{"compound": "bare Si(100) with asymmetric dimers in a p(2×2) arrangement", "system": "reaction Hf(NEtMe)4 → Hf(NEtMe)3* + NEtMe* (dissociative adsorption), 1.18 nm² cell", "method": "rev-vdW-DF2//r2SCAN+rVV10", "remark": "r2SCAN+rVV10 missed its lab check on barriers; a higher saddle may lie on the way; a lower path may exist; crowded by its periodic images; other bonds change too; the saddle may be that of another motion", "activation energy for the back reaction [eV]": 1.26}